Computed values

subsurface interstitial F under the Al/Rh-terminated RhAl(110) surface, 1.3 F atoms/nm², most stable site 2.15 to 4.3 Å deep | BEEF-vdW on rescaled rev-vdW-DF2 geometries (remark: the same calculation in rev-vdW-DF2 missed its lab check on pure metals; reference state: has an imaginary mode, so a lower structure may lie near) | energy relative to F on the surface: 4.60 eV
F absorbed interstitially just beneath the NiAl(110) surface with Al/Ni termination, F areal density 1.4 nm⁻², energetically preferred site in the top 2.15 Å of the solid | RPBE on rescaled rev-vdW-DF2 geometries (remark: the same calculation in rev-vdW-DF2 missed its lab check on pure metals; reference state: has an imaginary mode, so a lower structure may lie near) | energy relative to F on the surface: 3.48 eV
F absorbed interstitially just beneath the Al3Sc(111) surface with Al/Sc termination, F coverage 4.6 atoms/nm² (4 per cell), most weakly bound atom at its most stable site 2.15–4.3 Å below the surface, the rest staying adsorbed | r2SCAN+rVV10 on rescaled rev-vdW-DF2 geometries (remark: the same calculation in rev-vdW-DF2 missed its lab check on pure metals) | energy relative to F on the surface: 2.46 eV
subsurface interstitial F under the Cu(111) surface, the most weakly bound atom of an adsorbed layer of 9.9 F atoms/nm² (5 per cell), with the others left on the surface, most stable site 2.15 to 4.3 Å deep | r2SCAN+rVV10 on rescaled rev-vdW-DF2 geometries (remark: the same calculation in rev-vdW-DF2 missed its lab check on pure metals; a host atom moved far off its site; metastable, as a structure with a displaced host atom lies lower) | energy relative to F on the surface: 2.44 eV
interstitial F atom beneath the W(110) surface, fluorine overlayer of 5.3 atoms/nm² (3 per cell), most loosely bound atom at its most stable interstitial site within a depth of 2.15 Å, others left adsorbed | r2SCAN+rVV10 on rescaled rev-vdW-DF2 geometries (remark: the same calculation in rev-vdW-DF2 missed its lab check on pure metals) | energy relative to F on the surface: 5.25 eV
F absorbed interstitially just beneath the IrAl(110) surface with Al/Ir termination, F coverage 9.8 atoms/nm² (5 per cell), most weakly bound atom at its most stable site 2.15–4.3 Å below the surface, the rest staying adsorbed | BEEF-vdW on rescaled rev-vdW-DF2 geometries (remark: the same calculation in rev-vdW-DF2 missed its lab check on pure metals; the layer reconstructs the surface, and other reconstructions may be lower; a whole plane shifted sideways, so it may depend on the slab's size; metastable, as a structure with a displaced host atom lies over 1 eV lower) | energy relative to F on the surface: 4.83 eV
subsurface interstitial F under the Al-terminated θ-CuAl2(001) surface, the most weakly bound atom of an adsorbed layer of 5.5 F atoms/nm² (4 per cell), with the others left on the surface, most stable site up to 2.15 Å deep | rev-vdW-DF2 (remark: this method missed its lab check on pure metals) | energy relative to F on the surface: 1.24 eV
subsurface interstitial F under the stepped Mo(321) surface, the most weakly bound atom of an adsorbed layer of 5.4 F atoms/nm² (3 per cell), with the others left on the surface, most stable site 2.15 to 4.3 Å deep | RPBE on rescaled rev-vdW-DF2 geometries (remark: the same calculation in rev-vdW-DF2 missed its lab check on pure metals) | energy relative to F on the surface: 6.03 eV